Calculated properties

[RPBE//rev-vdW-DF2] SiH2Cl2(ads) → SiHCl2(ads) + H(ads) on Si-terminated IrSi(011), axes b < a < c, at an Cl precoverage of 8.9 nm⁻², surface cell area 1.57 nm²: ETS relative to the gas-phase reactant = 2.20 eV, coverage-induced shift of the transition-state energy from its clean-surface value, both relative to the gas phase = 1.83 eV
[r²SCAN ΔSCF on r²SCAN+rVV10 geometries] hydroxylated (001) surface of monoclinic HfO2 with 7.6 bridging OH groups per nm², C atom (in C12H29N3Ta; bonded to N and 3 C) of the adsorbed product of the step O-H* + Ta(NtBu)(NEt2)3 → O-Ta(NtBu)(NEt2)2* + HNEt2, 0.95 nm⁻² coverage (remark: not checked against measurements; the product may have lower forms): core-level C 1s binding-energy shift (relative to C bonded to N and 3 C in gaseous Ta(NtBu)(NEt2)3) = -0.19 eV, initial-state part of the C 1s shift (relative to C bonded to N and 3 C in gaseous Ta(NtBu)(NEt2)3) = 0.68 eV, final-state (screening) part of the C 1s shift (relative to C bonded to N and 3 C in gaseous Ta(NtBu)(NEt2)3) = -0.87 eV
[transition-state theory on r²SCAN+rVV10] amorphous InGaZnO4, reaction In-O + NH3 → In-NH2 + H-O of one molecule with one In-O bond, at one 2.09 Å bond picked for a low transition state, with the attacked In bonded to 5 O, and the leaving O to 1 Zn and 2 In at angles of 93° and 132° to the bond (remark: not checked against measurements; a learned potential made the glass; other bonds change too; the search is unsure in glasses with a metal; rough, as the saddle's unstable mode wasn't resolved; includes a lasting rearrangement of the glass; a higher saddle may lie on the way; no tunnelling or back reaction): lg r at 400 °C (reaction frequency r per bond in s⁻¹, gas uptake equilibrated at 1 bar) = -1.4, lg r at 900 °C (reaction frequency r per bond in s⁻¹, gas uptake equilibrated at 1 bar) = 1.0
[r²SCAN ΔSCF on r²SCAN+rVV10 geometries] α-cristobalite SiO2(101) with 4.9 single silanols per nm², surface O atom (bonded to Si, and to Sb of the adsorbate; 0.4 Å below the adsorbate-free surface's top heavy atom) beside the adsorbed product of the step O-Sb(NMe2)2* + H2O → O-Sb(NMe2)(OH)* + HNMe2 (earlier: Sb(NMe2)3 binds at O-H and loses NMe2 as HNMe2), coverage 0.61 per nm² (remark: its lab check passed, but had no case like this; the product may have lower forms): initial-state term of ΔEB(O 1s) relative to the substrate line = -0.06 eV
[LAK on r²SCAN geometries] amorphous In-Zn oxide (In:Zn = 1:2), O atom (bonded to 3 Zn; 2.85 Å from the defect) at an O vacancy holding one H (charge +1; as H on metal; the missing O was bonded to 3 Zn; nearest metals Zn at 1.7 Å, Zn at 1.8 Å, Zn at 2.7 Å, Zn at 2.9 Å and Zn at 3.2 Å) (remark: such values missed their lab check; a learned potential made the glass): ¹⁷O quadrupole coupling constant (C_Q) = 5.07 MHz
[r²SCAN+rVV10] glassy TiO2, reaction Ti-O + HCl → Ti-Cl + H-O of one molecule with one Ti-O bond, final state of the reaction at one typical site: 1.92 Å bond, attacked Ti with 6 O neighbors, leaving O with 3 Ti neighbors, angles to the bond 102° and 160° (remark: a learned potential made the glass; other bonds change too; the molecule splits at another bond first; the attacked bond doesn't fully break): Ti···O separation of the attacked centre and the leaving atom = 2.08 Å, interatomic distance from the attacked Ti center to the Cl of the reacting molecule = 2.72 Å, separation of the migrating hydrogen from the molecule-derived chlorine = 3.41 Å, d(O_leaving–H_transferred) = 0.98 Å
[HSE06] a Si dangling bond (backed by two Si and one O) with added CH3 near the interface of HfO2/SiO2 on Si(001), 0.5 Å into the Si from interface 4, the lower (001) face of Si against SiO2 (remark: one site in one model; the site was built around H, so may be tight; a lower structure may be missing; its depth differs with its charge; not checked against measurements): binding energy (positive if bound) relative to a free CH3 radical, charge 0 before and after = 3.44 eV, CH3 dissociation energy to the free CH3 radical, Fermi level at the valence-band edge of silicon = 3.20 eV, CH3 binding energy vs. the free radical, positive when bound, EF at Si mid-gap = 3.44 eV, Eb relative to an isolated CH3 radical (positive if bound), EF at the conduction-band minimum of Si = 3.41 eV
[optB86b-vdW on r²SCAN geometries] cubic RuTi (Pm-3m, cubic), Sn-on-Ti substitution (remark: not checked against measurements): heat of solution of tin (references: bulk Sn and bulk Ti) = 0.98 eV
[r²SCAN+rVV10 on r²SCAN geometries] cubic carbon (C) (Fd-3m, cubic), (111) cleavage through a layer of interstitial Li, Li areal density 4.56 nm⁻², i.e. 1 per 4 in-plane primitive cells, uncharged cell, interlayer spacing 1.54 Å at the cut (remark: not checked against measurements; may depend on the slab's thickness; less certain, as the guest may lift the face's reconstruction): change in relaxed ideal work of fracture per Li atom (energy at the new surface minus that in the bulk, negative if embrittling) = -8.20 eV, relative change in relaxed work of separation with respect to the pure crystal = -70.8 %, ideal work of separation to form two relaxed surfaces = 2.47 J/m²
[one-shot HSE06 on r²SCAN+rVV10 orbitals and geometries] free-standing (110)-cut membrane of rutile-structured GeO2 (P42/mnm) comprising 6 cationic layers, 2×1 lateral cell (36 Å²), no adsorbates, 2 substitutional La at Ge sites and 1 V_O, dopants in the subsurface cation layer (remark: not checked against measurements): solution energy (taking up hexagonal La2O3 and giving off rutile GeO2) = 0.118 eV per La
[rev-vdW-DF2 with HSE06 band edges] ordered Hf0.5Zr0.5O2 (Cmmm, orthorhombic), Ag in an interstitial position, each chemical potential set to the energy per atom of the pure element (remark: a lower state may be missing; not checked against measurements): midgap formation energy = 3.54 eV, ground-state defect charge for EF − EV = Eg/2 = 1 e
[rev-vdW-DF2] bond scission step SiH2I2* → SiH2I* + I* on the Co/Si-terminated (100) facet of CoSi decorated with Co adatoms at 20.5 nm⁻², surface cell area 1.17 nm² (remark: further bonds break past the saddle): TS Si···I distance (bond cleavage) = 2.68 Å, magnitude of the imaginary frequency at the transition state in the rigid-slab approximation = 122 1/cm, net QTAIM charge on the adsorbate in the transition state = -0.01 e, ΔZPE‡ (forward) = -0.04 eV
[a mean-field microkinetic model on rev-vdW-DF2 (worse than guessing on published processes)] plasma-free ALD of Ru metal on Ru(10-11) with the ethyl complex CpRu(CO)2(C2H5) and O2, doses: 10 Pa for 2 s then 100 Pa for 10 s, with 5 s purges (remark: this model missed its lab check; the model has no sink for the precursor's carbon, so any that stays limits growth; no sign that the precursor is stable; saturation is unsure, as dense layers rebuild the surface; rests on which adsorbates are assumed to crowd each other; the precursor may go on decomposing, so the real window may end far lower; the film may be impure): T_max of the ALD window (temperature scan from 50 to 400 °C) = 400 °C
[harmonic transition-state theory on rev-vdW-DF2] reaction Zr(N(CH3)2)3(Cp)* → Zr(N(CH3)2)2(Cp)* + N(CH3)2* on Al-terminated D023-ZrAl3(110) (remark: this method missed its lab check on barriers): log10 of the rate constant of the forward reaction in s⁻¹ at 200 °C = 9.8, log10 of the rate constant of the forward reaction in s⁻¹ at 300 °C = 10.1, log10 of the rate constant of the forward reaction in s⁻¹ at 400 °C = 10.3, log₁₀(k_−1/s⁻¹), reverse step, per site with θ = 1 for each reacting adsorbate, T = 300 °C = -7.2, log10 of the probability of reaction per surface impingement from the gas at 300 °C = 0.0
[HSE06] cubic Y2O3 (Ia-3), Al on Y's site, charge +1, spin 1/2, on the Y site with 6 O at a mean 2.28 Å, about C1 symmetry, nucleus: O with 4 Y at 2.23 to 2.36 Å, 2.76 Å from the atom with the most spin: isotropic part of the ¹⁷O hyperfine tensor = -13.3 MHz, anisotropic ¹⁷O hyperfine coupling constant b (A∥ = a + 2b) = -11.3 MHz, ¹⁷O NQCC = 1.02 MHz, asymmetry of the EFG tensor = 0.82, N↑ − N↓ in the atom's Voronoi cell = 0.064 electrons, s-projected spin magnetization within the atom's PAW sphere = 0.002 electrons
[HSE06 on r²SCAN geometries] amorphous In-Ga-O with In:Ga = 2:1, In atom (bonded to 5 O; to 6 O without the defect; 3.99 Å from the defect) at an O vacancy (charge +2; the missing O was bonded to 2 In and 2 Ga; nearest metals In at 2.1 Å, Ga at 2.2 Å, In at 2.2 Å, Ga at 2.5 Å and Ga at 3.7 Å) (remark: such values missed their lab check, which had only other elements; a learned potential made the glass): ¹¹⁵In quadrupolar coupling constant C_Q = 373 MHz
[PBEsol on HSE06 geometries] 4H-silicon carbide, Mg-on-Si substitution next to a Ga-on-Si substitution, 4H polytype, charge -1, spin 1, on the hexagonal site of Si and the quasi-cubic site of Si, about C1 symmetry, nucleus: Si with 4 C at 1.81 to 1.89 Å, 1.81 Å from the atom with the most spin (remark: the ground state is unsure; the isotropic part lacks core polarization): isotropic part of the ²⁹Si hyperfine tensor = 10.7 MHz, silicon-29 dipolar hyperfine coupling constant (A∥ − A_iso)/2 = -0.47 MHz
[B3LYP-D4/C-PCM] the fourth transition state in the aqueous cleavage of the Si-O bond of SiF3-OSi(OSiH3)3 (a cluster model of SiO2) by water (helped by H3PO4), 3 further explicit waters, etchant at 1 mol/L, associative path; at this point: Si-O breaks: Si-O bond distance (bond to the leaving group) = 2.194 Å, imaginary frequency magnitude = 125 1/cm
[ωB97X-D3(BJ)] gas-phase reaction MoH2Cp2 + SiF(OSiH3)3 → MoH2CpF + Si(OSiH3)3(cyclo[CHCHCHCHCH]), second reactant: a molecular model of a fluoride; surface modeled: silica: ΔS‡ (298 K, 1 bar, singlet path, vs. separated reactants) = -228.4 J/(mol K), ΔZPE‡ (singlet, relative to separated reactants) = 5.4 kJ mol⁻¹
[r2SCAN] wurtzite gallium(III) nitride, F in an interstitial position next to a Si-on-Ga substitution, charge 0, Cs symmetry, local vibrational mode: the 3rd highest of 10 found about its light atoms (remark: further local modes may be missing; may lie within the host's longitudinal optical band): isotopic shift Δν in the harmonic approximation (³⁰Si relative to ²⁸Si at the Si atom of the defect) = -0.9 1/cm
[DD-r²SCAN] diamond cubic silicon (Fd-3m, cubic), O in an interstitial position next to a substitutional S dopant, M_tot = 1 μ_B at q = +1, M_tot = 0 μ_B at q = 0, metastable state at q = 0 (remark: the carrier changes its orbital on the way; from an extrapolated curve; such barriers missed their lab check, and real ones can be far lower): classical barrier for electron capture at charge state +1 (configuration-coordinate diagram) = 0.02 eV, activation barrier for capture of an electron at charge +1, Marcus model = 0.00 eV
[r²SCAN+rVV10//rev-vdW-DF2] the reaction CH3C(O)CHCHCHCH* + O* → CH2C(O)CHCHCHCH* + OH* on Pt(111) (remark: not checked against measurements): energy change of the surface reaction, each species adsorbed on its own = -0.07 eV
[harmonic transition-state theory on rev-vdW-DF2] the reaction CH3CH2I* → CH2CH2I* + H* on Mo(110) precovered with 8.9 Cl per nm², 1.12 nm² cell (remark: this method missed its lab check on clean surfaces' barriers; the barrier may be too high, as the path starts above the reactants' lowest state; the layer rearranges into a higher form than its reference, and a lower one may exist): log10 of the rate constant of the forward reaction in s⁻¹ at 200 °C = -5.3, log10 of the rate constant of the forward reaction in s⁻¹ at 300 °C = -2.4, log10 of the rate constant of the forward reaction in s⁻¹ at 400 °C = -0.3, log10(sr) at 300 °C, with sr the reactive sticking coefficient without blocking by the layer = -16.1
[HSE06] β-Ga2O3 (C2/m), Fe on Ga's site next to Zr on Ga's site, in its lowest form at each charge (remark: not checked against measurements): relaxation volume ΔV_rel of the +1 charge state, Fermi energy at the valence band edge = 10.1 Å^3, relaxation volume in charge state +1 with the Fermi level at the conduction band minimum = 17.5 Å^3
[optB86b-vdW on r²SCAN geometries] hexagonal zirconium diboride (ZrB2) (P6/mmm, hexagonal), vacancy-mediated Li diffusion, substitutional on the Zr site, paired with a Zr vacancy, chemical potentials limited by the elemental phases or spontaneous vacancy formation, competing compounds neglected (remark: the same calculation in r2SCAN missed its lab check; may not be converged with the cell's size; a lower, disordered structure isn't counted; diffusion in real samples may be far faster): activation energy of diffusion with equilibrium vacancies, Zr-rich = 10.29 eV, activation energy of diffusion with equilibrium vacancies, B-rich = 7.13 eV
[r²SCAN+rVV10//rev-vdW-DF2] H2O adsorbed on Al/Rh-terminated RhAl(110) precovered with 6.9 Al(CH3) per nm², 1.01 nm² cell (remark: the same calculation in rev-vdW-DF2 missed its lab check on clean surfaces): adsorption energy E_ads (negative = bound) = -0.18 eV
[ωB97M-V/SMD//B3LYP-D4] third intermediate in the aqueous cleavage of the Si-O bond of Si(NH2)(OH)2-OSiH3 (a cluster model of silicon oxynitride) by OH⁻ with N(CH3)4⁺, 3 further explicit waters, etchant at 1 mol/L, its parts already together, associative path; at this point: adduct: Wiberg bond order between the central Si and the leaving O = 0.55, IAO partial charge of the central Si = 1.81 e, leaving-oxygen IAO charge = -1.04 e
[HSE06 on r²SCAN geometries] amorphous In-Ga-O with In:Ga = 1:2, O atom (bonded to 1 In and 2 Ga; 2.42 Å from the defect) at interstitial H (charge +1; as a hydroxyl; nearest metals Ga at 2.5 Å, In at 2.6 Å, Ga at 2.7 Å, Ga at 2.8 Å and In at 3.2 Å) (remark: such values missed their lab check; a learned potential made the glass): ¹⁷O quadrupole coupling constant (C_Q) = 4.83 MHz
[ωB97X-D3(BJ)] gaseous WO2(CH3C(O)O)Cl: permanent dipole moment = 5.79 D
[PBEsol] Mn at the Co site of the Σ9 (221) symmetric tilt grain boundary about [1-10] in fluorite CoSi2, solute coverage 2.36 atoms/nm² (remark: a lower, rearranged form isn't counted; the functionals differ on the solute's moment): magnetic moment of the Mn solute = 1.07 μB
[binary-encounter-Bethe (BEB) theory on G0W0 levels//ωB97X-D3(BJ)] gaseous Cr(C6H6)(CO)2, name: (benzene)dicarbonylchromium (remark: not checked against measurements; a ground state's spin is unsure): Maxwellian electron-impact ionization rate coefficient at Te = 2 eV = 1.6e-15 m³/s, Maxwellian electron-impact ionization rate coefficient at Te = 3 eV = 8.2e-15 m³/s, Maxwellian electron-impact ionization rate coefficient at Te = 5 eV = 3.9e-14 m³/s, Maxwellian electron-impact ionization rate coefficient at Te = 10 eV = 1.8e-13 m³/s
[r²SCAN on HSE06 geometries] zinc blende indium(III) phosphide, vacancy on the In sublattice next to a N-on-P substitution, charge -2, spin 1/2, about Cs symmetry, nucleus: P with 3 In at 2.52 to 2.53 Å, 3.99 Å from the atom with the most spin, mean of 2 alike (remark: the isotropic part lacks core polarization): isotropic ³¹P hyperfine coupling constant = 72.6 MHz, ³¹P anisotropic hyperfine coupling constant b (A∥ = a + 2b) = 8.04 MHz